Computed values

chromium trichloride, sheet | r²SCAN | ionization potential 7.29 eV